Computed values

Ba3O10RuSn2Sr (space group Cmmm), (010)-oriented surface | r²SCAN (remark: on (010), O next to Ba and Sr, H to O) | r2SCAN final-state (FS) energy of H2O split into neighbouring adsorbates -1.09 eV
Hg3N4Ti6 (space group P63/mmc), (0001)-oriented surface | r²SCAN (remark: on (0001), next to Hg) | r2SCAN final-state (FS) energy of H2O split into neighbouring adsorbates 0.76 eV
N5ScTi4 (space group Immm), (010)-oriented surface | r²SCAN (remark: on (010), O next to Sc, H to N) | r2SCAN final-state (FS) energy of H2O split into neighbouring adsorbates -0.81 eV
C2HfNb (space group P4/nmm), (110)-oriented surface | r²SCAN (remark: on (110), O next to Hf, H to C) | r2SCAN final-state (FS) energy of H2O split into neighbouring adsorbates -1.12 eV